Calculated properties

HSE06+D3 gives PF3 (Ama2) a computed energy band gap of 7.3 eV. PET-OMAD-S (machine-learned potential) gives Al1 Bi2 Cl1 S4 (C2/m, monoclinic) a bulk modulus of 32 GPa. r²SCAN predicts that AlBNSb (P3m1) has a mean density of states in a window of roughly ±0.4 eV centred on E_F of 0.225 states/eV per atom. PET-OMat-S+D3(BJ) (machine-learned potential) predicts that γ-gallium(II) selenide (+2.4% uniaxial strain along [1-100]) has a strain energy per atom of 3.515 meV per atom and an applied uniaxial stress (σ > 0 for tension) of 1.904 GPa. HSEsol predicts that Ni3 Rh5 (I-4m2, tetragonal) has a computed energy band gap of 0.0 eV. r²SCAN gives Al2 Ni5 Zn1 (Cmmm, orthorhombic) a formation energy from the elements of -0.5 eV atom⁻¹. PBEsol gives Ir3 Mo1 Zr4 (I4/mmm, tetragonal) a lowest zone-center optical phonon frequency (negative if imaginary) of 79.75 cm⁻¹. vdW-DF-cx predicts that Hf1 Pt3 Si4 (Pm, monoclinic) has a mean density of states in a window of roughly ±0.2 eV centred on E_F of 0.344 states/eV per atom. MACE-MPA-0 (machine-learned potential) gives Mg4IrNiIn2 (P-6m2) (remark: without LO-TO splitting) a highest Γ-point phonon frequency of 277 cm⁻¹. PBEsol predicts that Ni2Cu3Pt3Al2 (Pm) has a mean density of states in a window of roughly ±0.2 eV centred on E_F of 0.752 states/eV per atom, a spin polarization near E_F of -29.71 % and a largest local spin magnetic moment μ_spin of 0.363 μB. PBEsol predicts that Al1 Se1 Te3 Y1 Zn1 (P1, triclinic) (remark: doubtful) has an electron effective mass m* of 0.38 m_0. vdW-DF3-opt1 gives fcc antimony (Fm-3m, cubic) a mean density of states in a window of roughly ±0.2 eV centred on E_F of 0.719 states/eV per atom and a mean magnitude of the group velocity on the Fermi surface of 13.38 10⁵ m/s. OFR2 gives Ga1 Li2 Se4 Tl1 (Ama2, orthorhombic) (remark: doubtful: it includes the strain energy of another functional's geometry) a formation energy from the elements of -0.8 eV atom⁻¹. r2SCAN+D3(BJ) gives Al2 Ga6 S3 Se5 (P3m1, trigonal) (-1.5% biaxial strain in the (0001) plane) a mean atomic volume of 23 Å3/atom. PBEsol gives Al1 In1 Ni2 (Pmma, orthorhombic) (+3.6% shear strain between [010] and [100]) a mean density of states in a window of roughly ±0.4 eV centred on E_F of 0.470 states/eV per atom, a strain energy per atom of 3.131 meV per atom and a shear stress τ of 1.858 GPa. PBEsol predicts that Ti3Co4Ag (P3m1) has an a-axis lattice constant of 2.696 angstrom, a cell parameter along the c axis of 16.78 angstrom, a mass per unit volume of 7.660 g/cc and a nearest-neighbor distance averaged over all atoms of 2.494 angstrom. r²SCAN gives Mg2 Pb1 Se2 Te1 (Immm, orthorhombic) a mean atomic volume of 26 Å3/atom. PBEsol predicts that Al7P2NSb4 (R3m) has a formation energy from the elements of -0.1 eV atom⁻¹. optB88-vdW gives manganese aluminum boride MAB phase (Cmmm, orthorhombic) (+1.2% biaxial strain in the (100) plane) a net spin moment of 0.2 μB per atom. PET-OMAD-S (machine-learned potential) gives Ge1 La3 S2 (C2/m, monoclinic) (C2/m order) a bulk modulus of 73 GPa. r²SCAN predicts that Cu1 In6 Sb2 (P-62m, hexagonal) (P-62m order with 42% unlike pairs) has a mean density of states in a window of roughly ±0.4 eV centred on E_F of 0.429 states/eV per atom and a ΔE relative to the P-62m ordered structure (50% unlike pairs) of 49.33 meV per atom. PBEsol+DMFT predicts that Al3 Co4 Ir4 Rh1 (P2/m, monoclinic) has a maximum dynamically screened moment of a d shell in the paramagnetic state of 1.392 μB, a max. d-shell μ_inst of 1.820 μB and a mass enhancement m*/m of 2.909. PET-OMat-S (machine-learned potential) gives Co2 Cu13 (C2/m, monoclinic) a mean atomic volume of 12 Å3/atom. LDA gives sulphur (I4/mmm, tetragonal) a mean density of states in a window of roughly ±0.2 eV centred on E_F of 0.300 states/eV per atom and a mean magnitude of the group velocity on the Fermi surface of 9.413 10⁵ m/s.